[r2SCAN+rVV10//rev-vdW-DF2] CH₂OH(ads) → CH₂(ads) + OH(ads) on IrSi(011) with Si termination, axes b < a < c (remark: not checked against measurements): reaction energy (each species adsorbed separately) = -1.51 eV